DFT results

BaCu2Sb2 (I4/mmm) | r2SCAN | V/N 24 Å^3/atom
Pd5GaPb (P4/mmm) | r2SCAN | V/N 17 Å^3/atom
Li2RhH2 (I4/mmm) | r2SCAN | V/N 9 Å^3/atom
orthorhombic niobium oxydichloride (Pmn2_1) | r2SCAN | V/N 21 Å^3/atom
SrCaCu2O4 (Amm2) | rev-vdW-DF2 | V/N 13 Å^3/atom
tetragonal ThBeSi (I4_1md) | PBEsol | V/N 19 Å^3/atom
cubic BaPtSe (P2_13) | HSE06 | V/N 26 Å^3/atom
tetragonal Mg2Au2Al (I4mm) | r2SCAN | V/N 17 Å^3/atom
MgMnI4 (R-3m) | r2SCAN+rVV10 | V/N 34 Å^3/atom
tetragonal BeZrTe (I4/mmm) | r2SCAN+rVV10 | V/N 20 Å^3/atom
rhombohedral Al6Si4Sb (R-3c) | r2SCAN | V/N 18 Å^3/atom
orthorhombic Ca2TaO4 (Pbca) | r2SCAN+rVV10 | V/N 13 Å^3/atom